r2SCAN meta-GGA gives the (010) surface of Hf$_{2}$Sb$_{3}$Te (Cm) (remark: on (010), next to Hf) a final-state energy for CO$_{2}$ dissociation onto adjacent sites (r2SCAN) of -3.88 eV.

r2SCAN meta-GGA gives the (10$\bar{1}$0) surface of Zr$_{2}$GaN (P6$_{3}$/mmc) (remark: on (10−10), C nearest to Ga, O to Ga and Zr) a final-state energy for CO$_{2}$ dissociation onto adjacent sites (r2SCAN) of -1.72 eV.